With r2SCAN+rVV10, we obtain for Na3UCl7 [P6_3mc] a calculated minimum direct band gap of 0.95 eV.